Computed values

crystal & space group & system & functional & result \\
\hline
Pb3SnS2Se2 & #25 & +1% axial strain in the [100] direction & hybrid DFT (HSE06) & distance from Pb to its farthest first-shell neighbor 3.183 Å \\
Ni4Au2CuAgPb8 & #12 & external pressure of 1 GPa & DFT (r2SCAN) & distance from Pb to its farthest first-shell neighbor 2.911 Å; relative volume change -1.246 % \\